Simulation summary

formula, system, theory, remark, result
the reaction SiH2Cl2* → SiHCl2* + H* on Co/Si-terminated CoSi(100) precovered with 3.4 CO per nm², 1.17 nm² cell, RPBE//rev-vdW-DF2, not checked against measurements, ΔE of reaction with adsorbates at infinite separation 0.20 eV
porous organosilicate glass (SiCOH) with two methyl groups to three Si (modelled as Si27C18O45H54), "reaction Si-CH3 + H2S → Si-SH + CH4 of one molecule with one Si-CH3 bond, lowest found in a search over such bonds", PBE0-D3(BJ) on r2SCAN+rVV10 geometries, the same calculation in r2SCAN+rVV10 missed its lab check on reaction energies; the glass is a bond-switching model, overall reaction energy from the separated molecule and glass to the reacted glass and gaseous by-product (negative if exothermic) -0.74 eV
amorphous SiO₂ with a surface OH concentration of 4.1 per nm², "reaction O-H* + O-Co(iPr-amd)* → (O)2Co* + HiPr-amd (later ligand exchange; following O-H* + Co(iPr-amd)2 → O-Co(iPr-amd)* + HiPr-amd; the grafted Co is bonded to one O of the surface; iPr-amd = N,N'-diisopropylacetamidinato), 1.45 nm² surface cell", rev-vdW-DF2//r2SCAN+rVV10, not checked against measurements; its electronic state is in doubt; may be largely strain; one patch of a glass that a learned potential made; the initial surface has a lower form; the reference surface isn't in its lowest form, "overall reaction energy, products separated 1.41 eV; ΔE_rxn (adsorbed products, before desorption) -0.66 eV"
dissociation of adsorbed CF₃C(O)O into adsorbed CF₂C(O)O and F on O-precovered Ir(111) (5.8 O atoms per nm²), surface cell area 1.03 nm², r2SCAN+rVV10//rev-vdW-DF2, not checked against measurements, ΔE of reaction with adsorbates at infinite separation 0.49 eV
CH₂OH* → HCHO* + H* on Si/Ti-terminated Ti₅Si₃(0001), -, rev-vdW-DF2, not checked against measurements; the program warned about an electronic state, ΔE of reaction with adsorbates at infinite separation -1.85 eV
H/InN(0001), "reaction Al(CH3)3(g) + H* → Al(CH3)2* + CH4(g) (exchange with a surface group; the molecule's C atom bonds to the surface group's H atom, and the rest of the molecule stays on the surface) at a surface In atom, 75% H coverage of the top-layer atoms, lateral cell area 1.30 nm²", rev-vdW-DF2//r2SCAN+rVV10, not checked against measurements; a carrier lies partly on the slab's underside; the product isn't quite the equation's, reaction energy excluding product desorption (separated reactants to adsorbed products) -1.67 eV
"hydroxylated monoclinic HfO2(-111), with 2.3 terminal OH and 2.3 bridging OH per nm²", "reaction O-H* + Cu(hfac)(vtms) → O-Cu(vtms)* + Hhfac (first ligand exchange; vtms = vinyltrimethylsilane), 1.31 nm² cell", rev-vdW-DF2//r2SCAN+rVV10, not checked against measurements, "E(separated products) − E(separated reactants) 0.71 eV; best-site reaction energy including product desorption, from separated reactants to separated products (best of the sites found) -0.02 eV; reaction energy excluding product desorption (separated reactants to adsorbed products) 0.23 eV; ΔE_des of the gaseous product 0.48 eV"
surface reaction SiH₄* → SiH₃* + H* on silicon-terminated Mo₃Si(110) precovered with 3.7 N(CH₃)₂/nm², surface cell area 1.35 nm², r2SCAN+rVV10//rev-vdW-DF2, "not checked against measurements; the layer rearranges into a higher form than its reference, and a lower one may exist; the search may have missed a lower arrangement of the layer", ΔE of reaction with adsorbates at infinite separation 0.30 eV